Simulation summary

Q: What does DFT-HSE06 give for Ca4CuAuN2 (Amm2)?
A: The computed fundamental gap including spin–orbit effects is 0.00 eV.

Task: estimate the DFT-HSE06 result for Sn3Te2Se (P-3m1).
Answer: computed fundamental gap including spin–orbit effects 0.12 eV

Q: What does DFT-HSE06 give for SrIr2Si2 (Fddd)?
A: The computed fundamental gap including spin–orbit effects is 0.00 eV.

Task: estimate the DFT-r2SCAN result for TiRhPtCu (Pmmm).
Answer: computed fundamental gap including spin–orbit effects 0.00 eV

Task: estimate the DFT-HSE06 result for CaAl2B28 (P1).
Answer: computed fundamental gap including spin–orbit effects 1.39 eV

Task: estimate the DFT-r2SCAN result for V2W3Ru (I41/amd).
Answer: computed fundamental gap including spin–orbit effects 0.00 eV

Q: What does DFT-r2SCAN give for Ni4AuSe8 (F-43m)?
A: The computed fundamental gap including spin–orbit effects is 0.00 eV.

Task: estimate the DFT-r2SCAN result for ordered W0.75Mo0.25 (R-3m).
Answer: computed fundamental gap including spin–orbit effects 0.00 eV